alpha-LiGaO2 (R-3m) by r²SCAN → shear modulus 88 GPa, Young's modulus 218 GPa